Simulation summary

Compound & Space group & Theory & Density of states within about 0.2 eV of the Fermi level [states/eV per atom] \\
\hline
Ni4SnSb & #99 & OFR2 & 0.706 \\